Mn4GaC2 [Cmcm] by r²SCAN => formation enthalpy -0.08 eV atom⁻¹